Crystal, Case, Functional, Remark, Binding energy (positive if bound) relative to 2 separate atoms of interstitial H 8.3 Å into the Si0.75Ge0.25 (Fermi level at the VBM of Si0.75Ge0.25) [eV], Binding energy (positive if bound) relative to 2 separate atoms of interstitial H 8.3 Å into the Si0.75Ge0.25 (Fermi level at mid-gap of Si0.75Ge0.25) [eV], Binding energy (positive if bound) relative to 2 separate atoms of interstitial H 8.3 Å into the Si0.75Ge0.25 (Fermi level at the CBM of Si0.75Ge0.25) [eV]
"regular Si-Si bond with 2 added H atoms near the SiO₂/Si₀.₇₅Ge₀.₂₅(001) interface, Si₀.₇₅Ge₀.₂₅ strained to Si", "d_int = 1.6 Å (in Si₀.₇₅Ge₀.₂₅, from interface #1)", HSE, one site in one model; includes a wider rearrangement of the stack; its depth differs with its charge; not checked against measurements, 1.97, 2.88, 1.97